First-principles data

V_O with added F near the a-HfO$_{2}$/a-SiO$_{2}$ interface, 2.7 Å into the amorphous HfO2 from interface 1 by TASK (remark: one site in one model; shallow levels aren't counted; includes a wider rearrangement of the stack) -> stable charge with the Fermi level at the VBM of amorphous HfO2 1 e, stable charge with the Fermi level at the CBM of amorphous HfO2 -1 e
O_i near the a-HfO$_{2}$/a-Al$_{2}$O$_{3}$ interface, 0.9 Å into the amorphous Al2O3 from interface 2, bonded to 2 O at charge +2, bonded to 2 Al + 2 Hf at charge -2 by HISS (remark: one site in one model; shallow levels aren't counted; the defect moves or rebonds away from this site; its depth differs with its charge) -> stable charge with the Fermi level at the VBM of amorphous HfO2 2 e, stable charge with the Fermi level at the CBM of amorphous HfO2 -2 e